Relaxed structures from a DFT study of Al on Si's site near the interface of SiO2 on the polar faces of Al0.25Ga0.75N

They can include metastable forms and reference structures, such as a clean host or a free molecule. Learned potentials proposed many of the starting structures, and made any amorphous part.

A periodic cell (Al21Ga59H6N75O73Si32, charge +2, net moment 1 μB), relaxed in r2SCAN:
266
Lattice="11.4786 0 0 -0.4415 11.4701 0 0.8757 -0.6175 24.9292" pbc="T T T"
N 2.301 8.832 0.433
N 8.515 7.188 0.513
N 4.621 11.068 0.585
N 9.42 4.166 0.706
N 3.32 5.708 0.743
N 0.18 6.434 0.709
N 5.422 7.943 0.689
N 6.284 4.965 0.8
N 7.778 10.33 0.846
N 1.865 0.398 0.869
N 10.364 1.125 0.936
N 7.227 1.922 0.851
N 4.141 2.694 0.907
N 1.042 3.382 0.864
N 10.748 9.559 0.862
Ga 4.087 9.31 1.229
Ga 3.734 0.849 1.306
Ga 8.088 5.43 1.328
Ga 1.93 7.028 1.279
Ga 10.319 7.708 1.253
Ga 7.227 8.527 1.329
Al 1.048 10.052 1.298
Ga 6.793 0.1 1.354
Ga 9.018 2.396 1.423
Ga 2.792 3.96 1.444
Ga 11.176 4.695 1.368
Al 5.02 6.208 1.432
Al 0.585 1.647 1.47
Ga 5.914 3.193 1.464
Al 9.48 10.851 1.454
N 10.286 7.721 3.228
N 4.11 9.232 3.224
N 1.105 9.982 3.211
N 6.778 0.099 3.302
N 3.728 0.863 3.277
N 0.626 1.643 3.333
N 11.181 4.692 3.308
N 8.053 5.458 3.285
N 5.01 6.231 3.311
N 1.981 7.015 3.263
N 7.163 8.49 3.273
N 9.445 10.796 3.325
N 8.979 2.412 3.364
N 5.914 3.22 3.384
N 2.816 3.998 3.369
Ga 1.953 0.329 3.886
Ga 10.325 1.123 3.947
Ga 4.134 2.659 3.947
Al 6.325 4.98 3.937
Al 3.263 5.751 3.929
Ga 0.174 6.485 3.897
Ga 8.527 7.238 3.921
Al 5.427 8.002 3.893
Al 2.386 8.762 3.895
Ga 10.785 9.505 3.88
Ga 7.662 10.284 3.933
Ga 4.576 11.029 3.921
Ga 7.209 1.886 3.97
Ga 1.04 3.431 3.962
Ga 9.408 4.209 3.955
N 1.943 0.344 5.832
N 6.327 4.976 5.83
N 3.23 5.76 5.83
N 5.414 8.035 5.8
N 2.405 8.741 5.818
N 10.774 9.517 5.828
N 10.319 1.113 5.885
N 7.194 1.845 5.91
N 4.123 2.658 5.886
N 1.001 3.444 5.894
N 9.45 4.216 5.902
N 0.19 6.456 5.872
N 8.527 7.256 5.87
N 7.627 10.316 5.892
N 4.604 11.012 5.886
Al 1.931 6.993 6.446
Al 6.767 0.093 6.496
Ga 3.71 0.847 6.477
Ga 0.62 1.622 6.479
Ga 8.981 2.398 6.472
Ga 5.902 3.19 6.5
Ga 2.787 3.961 6.469
Al 11.195 4.701 6.472
Ga 8.081 5.471 6.524
Ga 5.009 6.251 6.514
Ga 10.309 7.748 6.482
Ga 7.174 8.513 6.515
Al 4.135 9.263 6.469
Ga 1.059 10.031 6.466
Ga 9.434 10.781 6.469
N 6.767 0.112 8.397
N 3.688 0.896 8.425
N 0.645 1.573 8.432
N 8.982 2.384 8.405
N 2.808 3.921 8.411
N 11.196 4.669 8.364
N 1.925 6.973 8.353
N 10.277 7.776 8.434
N 4.162 9.239 8.383
N 1.059 10.097 8.42
N 9.441 10.77 8.423
N 5.873 3.227 8.457
N 8.034 5.45 8.478
N 5.053 6.244 8.508
N 7.127 8.484 8.479
Al 4.123 2.678 8.947
Al 1.977 0.36 9.037
Ga 10.315 1.103 8.974
Ga 7.206 1.908 9.044
Ga 9.419 4.182 9.01
Ga 3.266 5.694 9.049
Ga 0.124 6.467 8.964
Ga 2.362 8.78 8.977
Ga 7.656 10.281 9.034
Ga 4.562 11.045 9.039
Ga 1.039 3.375 9.055
Al 6.316 4.954 9.139
Ga 8.511 7.246 9.114
Ga 10.795 9.539 9.12
Al 5.402 8.011 9.157
N 4.09 2.749 10.79
N 2.047 0.403 10.929
N 10.304 1.057 10.934
N 9.442 4.113 10.923
N 0.139 6.482 10.898
N 2.301 8.726 10.906
N 7.674 10.273 10.944
N 7.27 1.921 11.011
N 0.976 3.263 11.018
N 3.178 5.727 11.044
N 4.542 11.029 11.028
N 6.312 4.933 11.1
N 8.514 7.244 11.063
N 5.298 8.074 11.131
N 10.818 9.565 11.104
Al 1.86 6.987 11.228
Ga 3.812 1.006 11.502
Al 9.032 2.389 11.52
Ga 11.208 4.654 11.533
Ga 6.789 0.106 11.55
Al 0.592 1.446 11.6
Ga 5.821 3.092 11.604
Ga 2.745 3.895 11.636
Ga 8.137 5.419 11.661
Ga 10.319 7.739 11.741
Ga 7.155 8.526 11.684
Al 3.898 9.353 11.661
Ga 9.402 10.756 11.657
Ga 4.962 6.227 11.807
Ga 1.111 10.185 11.771
O 0.498 0.366 13.023
O 5.064 1.965 13.029
O 9.872 2.059 13.041
O 2.633 9.817 13.122
H 2.722 3.779 13.177
O 6.985 -0.005 13.32
O 11.402 5.105 13.27
H 10.435 7.838 13.281
O 8.706 5.144 13.357
O 7.295 8.854 13.47
O 5.032 6.017 13.623
O 9.047 10.824 13.678
Si 7.444 10.35 14.042
Al 10.603 0.723 14.061
Si 10.093 5.121 14.196
O 3.33 7.731 14.529
Si 5.194 2.269 14.643
O 6.396 3.389 14.747
Si 2.995 9.3 14.669
Si 4.178 6.394 14.941
O 4.367 10.092 14.89
O 3.722 2.762 15.106
O 10.11 3.788 15.102
O 3.018 5.285 15.218
O 10.124 6.414 15.197
O 5.584 1.031 15.592
O 10.909 1.348 15.61
O 6.887 10.457 15.57
O 1.157 3.363 15.657
Si 2.7 3.81 15.805
O 1.87 9.499 15.806
O 7.764 5.548 15.866
Si 5.35 10.923 15.863
Si 11.119 2.89 16.01
Si 7.11 4.046 16.061
O 5.06 6.621 16.321
Si 8.954 6.614 16.29
O 8.649 8.216 16.463
O 10.897 9.624 16.618
O 8.112 2.979 16.742
O 5.898 4.282 17.114
Si 0.942 9.354 17.142
Si 9.449 9.354 17.323
O 4.845 10.54 17.343
O 2.996 3.82 17.371
O 10.616 3.138 17.546
Si 5.587 5.782 17.648
O 8.58 10.701 17.595
O 9.464 6.154 17.755
O 1.045 7.898 17.889
Si 9.076 2.959 18.061
O 1.413 10.486 18.217
O 6.924 6.272 18.479
Si 3.132 4.637 18.736
O 4.389 5.663 18.719
O 8.942 1.559 18.834
O 9.836 8.866 18.825
Si 5.347 -0.432 18.878
Si 8.455 0.031 18.913
Si 8.422 5.75 18.933
O 1.829 5.554 18.992
O 6.871 0.002 19.106
O 4.439 0.909 19.062
O 8.554 4.137 19.065
Si 1.368 7.076 19.272
Si 1.626 -0.382 19.713
O 1.986 1.192 19.809
O 3.376 3.442 19.79
O 4.446 9.786 19.826
Si 3.466 1.846 19.971
O 2.574 7.867 20.009
Si 9.896 9.81 20.156
O 8.597 10.749 20.23
O 11.143 10.827 20.154
O 8.9 6.443 20.313
O 11.568 6.905 20.273
Si 3.237 9.157 20.714
O 2.129 10.339 20.802
Si 10.177 7.118 21.052
O 9.977 8.704 21.315
O 4.082 1.767 21.467
O 5.874 -0.232 22.057
O 3.615 8.72 22.254
Si 5.054 1.066 22.485
O 10.146 6.483 22.585
O 6.107 8.623 23.143
O 6.273 1.952 23.156
O 1.601 7.245 23.212
O 5.417 4.021 23.346
O 11.554 4.222 23.291
O 10.163 1.913 23.422
O 8.889 4.182 23.357
O 2.809 4.609 23.366
O 7.421 6.214 23.429
O 1.519 0.872 23.507
O 4.773 6.48 23.482
Si 2.664 8.379 23.544
Ga 6.002 10.361 23.549
O 8.183 -0.569 23.57
O 8.67 8.312 23.584
O 10.319 10.332 23.608
O 4.094 0.502 23.694
Ga 1.249 5.522 23.687
Si 9.018 6.752 23.706
O 1.887 9.817 23.687
Si 10.264 3.457 23.823
Ga 7.156 4.21 23.794
Ga 11.252 0.578 23.884
Si 4.242 4.994 23.89
Si 6.152 7.242 23.855
Si 2.645 -0.109 24.044
Si 8.849 9.85 24.002
H 8.121 1.276 24.755
H 5.085 2.132 24.822
H 1.939 2.757 24.767
H 11.57 9.038 24.77

A periodic cell (Al21Ga59H6N75O73Si32, charge +2, net moment 1 μB), relaxed in r2SCAN:
266
Lattice="11.4786 0 0 -0.4415 11.4701 0 0.8757 -0.6175 24.9292" pbc="T T T"
N 2.293 8.829 0.43
N 8.491 7.17 0.48
N 4.62 11.054 0.578
N 9.401 4.149 0.676
N 6.241 4.889 0.736
N 3.294 5.707 0.709
N 0.157 6.437 0.695
N 5.417 7.924 0.671
N 1.029 3.385 0.842
N 10.749 9.553 0.838
N 7.781 10.315 0.833
N 1.876 0.404 0.854
N 10.37 1.123 0.922
N 7.223 1.895 0.855
N 4.127 2.684 0.937
Ga 8.033 5.4 1.247
Ga 10.29 7.703 1.223
Ga 4.088 9.289 1.201
Ga 6.791 0.076 1.34
Ga 3.739 0.836 1.3
Ga 11.152 4.691 1.331
Ga 1.916 7.023 1.255
Ga 7.215 8.506 1.296
Al 1.047 10.055 1.27
Al 0.59 1.646 1.447
Ga 9.011 2.384 1.395
Ga 2.781 3.964 1.415
Al 5.016 6.168 1.366
Al 9.482 10.845 1.427
Ga 5.906 3.16 1.482
N 8.034 5.442 3.238
N 1.969 7.004 3.248
N 10.273 7.712 3.21
N 4.104 9.218 3.208
N 1.097 9.975 3.193
N 6.774 0.08 3.293
N 3.724 0.845 3.275
N 0.624 1.635 3.314
N 8.973 2.396 3.343
N 11.169 4.683 3.283
N 5.004 6.21 3.267
N 7.158 8.476 3.25
N 9.443 10.786 3.305
N 5.908 3.196 3.396
N 2.806 3.988 3.35
Al 5.421 7.98 3.849
Ga 1.947 0.319 3.861
Ga 10.322 1.115 3.915
Ga 4.121 2.646 3.927
Ga 1.031 3.426 3.931
Ga 9.39 4.2 3.911
Al 6.315 4.966 3.903
Al 3.26 5.739 3.894
Ga 0.163 6.475 3.865
Ga 8.514 7.215 3.882
Al 2.381 8.752 3.865
Ga 10.779 9.492 3.85
Ga 7.66 10.266 3.901
Ga 4.572 11.011 3.901
Ga 7.207 1.865 3.953
N 1.936 0.33 5.816
N 6.321 4.961 5.803
N 3.23 5.746 5.804
N 5.411 8.018 5.768
N 2.402 8.73 5.799
N 10.769 9.501 5.814
N 10.317 1.102 5.86
N 7.191 1.829 5.896
N 4.114 2.642 5.872
N 0.996 3.431 5.869
N 9.442 4.202 5.868
N 0.184 6.444 5.861
N 8.523 7.238 5.851
N 7.624 10.301 5.869
N 4.601 10.998 5.874
Ga 8.977 2.385 6.44
Ga 2.781 3.947 6.439
Al 11.185 4.679 6.434
Al 1.934 6.978 6.407
Ga 10.301 7.734 6.449
Al 4.137 9.247 6.434
Ga 1.057 10.019 6.43
Ga 9.428 10.774 6.431
Al 6.765 0.078 6.471
Ga 3.704 0.832 6.453
Ga 0.615 1.613 6.451
Ga 5.896 3.174 6.47
Ga 8.073 5.447 6.485
Ga 5.009 6.236 6.479
Ga 7.167 8.502 6.473
N 11.191 4.643 8.331
N 1.942 6.957 8.325
N 6.771 0.092 8.376
N 3.68 0.875 8.41
N 0.645 1.561 8.41
N 8.981 2.371 8.376
N 5.868 3.208 8.434
N 2.808 3.902 8.386
N 10.275 7.757 8.446
N 4.169 9.222 8.354
N 1.06 10.08 8.405
N 9.439 10.759 8.393
N 8.026 5.421 8.451
N 5.061 6.231 8.483
N 7.122 8.474 8.452
Al 4.119 2.659 8.925
Ga 0.15 6.43 8.873
Ga 2.378 8.766 8.925
Al 1.968 0.351 9.012
Ga 10.311 1.095 8.958
Ga 7.207 1.893 9.016
Ga 1.042 3.362 9.035
Ga 9.416 4.158 8.986
Ga 3.284 5.663 9.014
Ga 8.468 7.213 9.035
Ga 10.79 9.557 9.048
Ga 7.659 10.27 9.012
Ga 4.565 11.031 9.001
Al 6.307 4.929 9.111
Al 5.407 7.995 9.128
N 4.092 2.713 10.771
N 0.183 6.455 10.847
N 2.019 0.364 10.922
N 10.311 1.063 10.887
N 9.438 4.108 10.905
N 2.337 8.704 10.867
N 7.703 10.258 10.928
N 7.274 1.9 10.982
N 0.993 3.268 11.003
N 3.205 5.7 11.009
N 8.503 7.202 11.038
N 4.542 11.01 10.994
N 6.305 4.914 11.08
Al 1.911 6.961 11.149
N 5.326 8.061 11.119
N 10.824 9.532 11.161
Ga 10.306 7.708 11.275
Ga 3.799 0.974 11.446
Ga 6.796 0.092 11.513
Al 9.042 2.363 11.514
Ga 11.209 4.627 11.494
Al 0.581 1.457 11.578
Ga 5.822 3.06 11.58
Ga 8.127 5.356 11.63
Al 3.938 9.334 11.636
Ga 2.761 3.868 11.654
Ga 7.171 8.531 11.678
Ga 1.18 10.108 11.688
Ga 9.414 10.804 11.669
Ga 4.97 6.205 11.791
O 5.113 1.998 13.039
O 11.895 0.558 13.07
O 9.648 2.178 13.132
O 2.652 9.783 13.106
H 2.792 3.794 13.177
O 11.31 5.255 13.223
O 6.889 -0.15 13.279
O 8.615 5.168 13.383
O 7.443 8.802 13.467
O 5.024 6.07 13.62
O 9.023 10.897 13.668
Al 10.487 0.902 14.049
Si 7.457 10.32 14.02
Si 10.014 5.077 14.121
Si 5.233 2.288 14.645
O 3.297 7.74 14.594
Si 2.997 9.32 14.679
O 6.416 3.43 14.777
Si 4.176 6.408 14.949
O 4.36 10.112 14.918
O 3.767 2.756 15.147
O 10.018 6.581 15.108
O 3.034 5.285 15.237
O 10.193 4.008 15.265
H 10.889 6.952 15.318
O 5.665 1.045 15.572
O 10.822 1.46 15.63
O 6.907 10.428 15.553
O 1.196 3.371 15.719
Si 2.75 3.805 15.838
O 7.769 5.609 15.828
O 1.852 9.543 15.8
Si 5.383 10.937 15.861
Si 11.146 2.958 16.083
Si 7.126 4.08 16.08
O 5.074 6.639 16.325
Si 8.822 6.713 16.353
O 8.622 8.309 16.502
O 10.899 9.634 16.605
O 8.174 3.063 16.758
O 5.946 4.328 17.154
Si 0.954 9.417 17.161
O 3.074 3.84 17.397
Si 9.46 9.45 17.358
O 4.899 10.589 17.354
O 10.658 3.179 17.628
O 8.599 10.793 17.62
Si 5.595 5.826 17.665
O 9.482 6.2 17.72
O 1.044 7.938 17.874
Si 9.105 3.016 18.104
O 1.406 10.555 18.23
O 6.966 6.352 18.429
Si 3.165 4.66 18.764
O 4.422 5.699 18.753
O 9.87 8.95 18.84
Si 5.373 -0.401 18.899
O 8.928 1.629 18.883
O 1.85 5.583 18.949
Si 8.444 5.817 18.941
Si 8.472 0.091 18.966
O 4.472 0.941 19.08
O 8.579 4.212 19.085
O 6.896 0.022 19.155
Si 1.385 7.099 19.26
Si 1.671 -0.328 19.755
O 3.402 3.482 19.829
O 4.46 9.793 19.802
O 2.08 1.226 19.922
O 2.6 7.883 19.971
Si 3.567 1.891 20.055
Si 9.948 9.875 20.192
O 11.176 10.913 20.173
O 8.916 6.558 20.278
O 11.581 6.913 20.252
O 8.639 10.802 20.263
Si 3.268 9.159 20.709
O 2.146 10.324 20.804
Si 10.208 7.157 21.065
O 10.066 8.75 21.322
O 4.31 1.879 21.487
O 5.847 -0.23 22.069
O 3.637 8.688 22.226
Si 5.228 1.161 22.572
O 10.116 6.469 22.556
O 6.136 8.631 23.14
O 5.356 4.171 23.215
O 1.567 7.293 23.21
O 6.42 1.961 23.342
O 11.487 4.266 23.269
O 2.756 4.678 23.332
O 10.191 1.906 23.377
O 8.796 4.111 23.361
O 7.401 6.242 23.382
O 1.55 0.878 23.487
O 4.689 6.586 23.51
Si 2.691 8.377 23.533
Ga 6.019 10.364 23.531
O 8.203 -0.567 23.558
O 8.723 8.323 23.553
O 10.339 10.342 23.607
O 4.137 0.607 23.706
Ga 7.04 3.757 23.72
Ga 1.196 5.559 23.668
Si 8.96 6.738 23.669
O 1.977 9.85 23.663
Si 10.217 3.452 23.786
Si 4.201 5.061 23.839
Si 6.151 7.23 23.822
Ga 11.282 0.586 23.868
Si 2.708 -0.071 24.022
Si 8.866 9.85 23.989
H 1.931 2.757 24.745
H 11.568 9.03 24.746
H 8.076 1.247 24.758
H 5.089 2.112 24.853

A periodic cell (Al21Ga59H6N75O73Si32, charge +3), relaxed in r2SCAN:
266
Lattice="11.4786 0 0 -0.4415 11.4701 0 0.8757 -0.6175 24.9292" pbc="T T T"
N 2.295 8.835 0.445
N 8.491 7.175 0.491
N 4.621 11.06 0.594
N 9.399 4.155 0.697
N 3.293 5.714 0.725
N 0.155 6.444 0.706
N 5.416 7.93 0.685
N 6.238 4.899 0.75
N 7.778 10.319 0.848
N 1.88 0.412 0.871
N 10.369 1.127 0.94
N 7.22 1.902 0.872
N 4.125 2.691 0.949
N 1.029 3.394 0.859
N 10.749 9.558 0.854
Ga 10.286 7.709 1.229
Ga 4.088 9.294 1.214
Ga 3.74 0.842 1.312
Ga 11.151 4.7 1.338
Ga 8.031 5.411 1.257
Ga 1.914 7.032 1.264
Ga 7.213 8.51 1.304
Al 1.047 10.061 1.278
Ga 6.791 0.079 1.351
Ga 9.011 2.389 1.403
Ga 2.781 3.973 1.429
Al 5.014 6.179 1.382
Al 9.48 10.847 1.435
Al 0.593 1.654 1.454
Ga 5.904 3.17 1.491
N 10.27 7.723 3.22
N 4.101 9.228 3.223
N 1.095 9.986 3.207
N 6.771 0.088 3.311
N 3.722 0.856 3.292
N 0.619 1.645 3.33
N 11.167 4.695 3.297
N 8.031 5.451 3.253
N 5.001 6.221 3.285
N 1.967 7.015 3.258
N 7.154 8.485 3.264
N 9.438 10.796 3.319
N 8.971 2.406 3.361
N 5.905 3.207 3.41
N 2.804 3.999 3.367
Ga 1.946 0.325 3.873
Ga 10.319 1.122 3.925
Ga 4.118 2.656 3.943
Ga 1.03 3.439 3.941
Ga 9.388 4.214 3.921
Al 6.311 4.979 3.921
Al 3.256 5.754 3.91
Ga 0.164 6.49 3.875
Ga 8.511 7.227 3.892
Al 5.416 7.991 3.869
Al 2.378 8.761 3.881
Ga 10.779 9.502 3.86
Ga 7.656 10.271 3.915
Ga 4.568 11.016 3.917
Ga 7.202 1.874 3.963
N 1.933 0.346 5.832
N 6.317 4.976 5.822
N 3.221 5.764 5.821
N 5.403 8.032 5.79
N 2.394 8.745 5.813
N 10.765 9.519 5.824
N 10.312 1.113 5.878
N 7.189 1.842 5.91
N 4.112 2.659 5.888
N 0.992 3.448 5.885
N 9.439 4.217 5.884
N 0.18 6.462 5.861
N 8.518 7.253 5.856
N 7.62 10.311 5.888
N 4.595 11.009 5.89
Ga 8.971 2.405 6.446
Al 11.185 4.709 6.449
Al 1.922 6.997 6.434
Ga 9.423 10.781 6.447
Al 6.757 0.089 6.489
Ga 3.704 0.847 6.47
Ga 0.614 1.629 6.456
Ga 5.894 3.191 6.487
Ga 2.782 3.968 6.455
Ga 8.067 5.472 6.505
Ga 4.999 6.252 6.504
Ga 10.297 7.747 6.463
Ga 7.161 8.507 6.497
Al 4.124 9.26 6.463
Ga 1.052 10.03 6.46
N 11.191 4.67 8.349
N 1.918 6.977 8.347
N 6.764 0.109 8.394
N 3.683 0.895 8.421
N 0.642 1.577 8.417
N 8.983 2.38 8.386
N 2.805 3.923 8.403
N 10.268 7.777 8.424
N 4.153 9.237 8.382
N 1.052 10.098 8.418
N 9.434 10.762 8.415
N 5.874 3.221 8.45
N 8.028 5.449 8.465
N 5.046 6.243 8.504
N 7.118 8.479 8.471
Ga 10.315 1.103 8.948
Al 4.122 2.676 8.937
Ga 0.123 6.47 8.948
Al 1.974 0.361 9.036
Ga 7.208 1.905 9.042
Ga 1.038 3.379 9.036
Ga 9.415 4.182 8.991
Ga 3.258 5.697 9.044
Ga 2.355 8.782 8.987
Ga 7.647 10.274 9.025
Ga 4.555 11.041 9.034
Al 6.308 4.951 9.131
Ga 8.504 7.244 9.099
Ga 10.795 9.536 9.117
Al 5.391 8.008 9.156
N 4.095 2.752 10.783
N 2.043 0.418 10.925
N 10.307 1.032 10.88
N 9.438 4.102 10.9
N 0.128 6.483 10.887
N 2.286 8.731 10.919
N 7.668 10.264 10.936
N 7.287 1.917 11.011
N 0.977 3.26 10.999
N 3.167 5.726 11.041
N 4.536 11.029 11.021
N 6.308 4.93 11.091
N 8.503 7.236 11.056
N 5.288 8.076 11.13
N 10.811 9.556 11.1
Al 1.851 6.99 11.239
Ga 6.778 0.108 11.541
Ga 3.809 1.011 11.504
Al 9.055 2.379 11.55
Ga 11.199 4.644 11.514
Al 0.566 1.451 11.601
Ga 5.826 3.09 11.603
Ga 2.742 3.891 11.627
Ga 8.125 5.407 11.653
Ga 10.305 7.736 11.718
Ga 7.137 8.524 11.688
Al 3.882 9.361 11.675
Ga 9.394 10.754 11.658
Ga 4.952 6.226 11.806
Ga 1.09 10.225 11.818
O 0.497 0.3 12.987
O 5.075 1.959 13.016
O 9.988 2.098 13.011
O 2.644 9.845 13.131
H 2.724 3.749 13.168
O 11.42 5.094 13.245
O 6.991 -0.009 13.305
O 8.725 5.079 13.328
H 10.39 7.805 13.273
O 7.318 8.859 13.467
O 5.043 6.02 13.616
O 9.046 10.85 13.656
Al 10.617 0.748 14.04
Si 7.454 10.357 14.044
Si 10.113 5.105 14.174
O 3.336 7.739 14.495
Si 5.213 2.275 14.633
O 6.422 3.387 14.72
Si 3.017 9.31 14.678
Si 4.185 6.408 14.933
O 4.404 10.08 14.889
O 3.742 2.781 15.082
O 10.145 3.809 15.126
O 10.13 6.428 15.137
O 3.029 5.295 15.21
O 5.593 1.034 15.577
O 10.953 1.352 15.589
O 6.907 10.477 15.569
O 1.186 3.37 15.663
Si 2.728 3.821 15.81
O 7.785 5.567 15.815
O 1.917 9.514 15.831
Si 5.363 10.93 15.874
Si 11.155 2.887 16.018
Si 7.13 4.064 16.032
O 5.068 6.648 16.306
Si 8.974 6.63 16.259
O 8.704 8.236 16.442
O 10.949 9.648 16.623
O 8.134 3.005 16.721
O 5.913 4.308 17.071
Si 0.988 9.384 17.173
Si 9.501 9.37 17.322
O 3.042 3.824 17.369
O 4.857 10.562 17.352
O 10.636 3.127 17.546
Si 5.606 5.802 17.628
O 8.621 10.71 17.586
O 9.49 6.146 17.71
O 1.082 7.927 17.916
Si 9.086 2.968 18.051
O 1.457 10.529 18.238
O 6.956 6.291 18.432
Si 3.167 4.639 18.741
O 4.421 5.673 18.708
O 8.94 1.569 18.82
O 9.889 8.884 18.823
Si 5.38 -0.436 18.9
Si 8.492 0.029 18.912
Si 8.448 5.766 18.903
O 8.573 4.153 19.048
O 1.858 5.554 18.977
O 6.912 -0.034 19.112
O 4.492 0.911 19.106
Si 1.399 7.073 19.284
Si 1.684 -0.363 19.752
O 3.419 3.452 19.796
O 4.478 9.768 19.827
O 2.08 1.198 19.924
Si 3.563 1.867 20.044
O 2.615 7.842 20.026
Si 9.953 9.823 20.159
O 8.653 10.763 20.227
O 11.192 10.851 20.17
O 8.924 6.48 20.266
O 11.596 6.889 20.282
Si 3.274 9.139 20.723
O 2.161 10.31 20.822
Si 10.196 7.119 21.045
O 10.03 8.71 21.312
O 4.279 1.872 21.499
O 5.879 -0.204 22.076
O 3.646 8.705 22.261
Si 5.212 1.17 22.571
O 10.111 6.457 22.563
O 5.351 4.17 23.229
O 1.566 7.298 23.233
O 6.136 8.636 23.158
O 6.395 1.985 23.348
O 11.496 4.252 23.295
O 10.178 1.9 23.412
O 8.8 4.113 23.377
O 2.751 4.677 23.354
O 7.4 6.236 23.401
O 1.553 0.892 23.518
O 4.697 6.58 23.518
Si 2.687 8.387 23.547
Ga 6.016 10.369 23.542
O 8.201 -0.559 23.58
O 8.714 8.323 23.57
O 10.341 10.339 23.634
O 4.146 0.586 23.714
Ga 7.045 3.789 23.727
Ga 1.19 5.565 23.665
Si 8.964 6.739 23.671
O 1.957 9.852 23.692
Si 10.216 3.452 23.802
Si 6.154 7.231 23.834
Ga 11.285 0.584 23.866
Si 4.194 5.065 23.856
Si 2.708 -0.07 24.036
Si 8.862 9.85 24
H 8.082 1.251 24.775
H 1.931 2.767 24.761
H 11.569 9.035 24.761
H 5.088 2.118 24.864
